DFT results

H6 Ir2 La1 Li1 (space group Fm-3m) was studied in r2SCAN meta-GGA, where its V/N equals 9.8 Å³/atom.
Cl6 Ni1 Rb2 V1 (space group Fm-3m) was studied in r2SCAN+U, where its V/N equals 24.2 Å³/atom.